DFT results

dehydrated amorphous SiO2 with strained, exposed Si sites and 1.4 free OH/nm², surface Si atom (bonded to 3 O, and to C of the adsorbate; 1.4 Å below the adsorbate-free surface's top heavy atom) beside reacted GaMe3 (split into C2H6Ga (on O) and CH3 (on Si)), θ = 0.69 nm⁻² by r²SCAN+rVV10 (remark: one small patch, and a learned potential made the glass; the surface is metastable, as it has a lower form; other products may be lower) => d_min(Si–O) 1.62 Å, length of the longest silicon–oxygen bond 1.65 Å, bond length between surface Si and adsorbate C 1.84 Å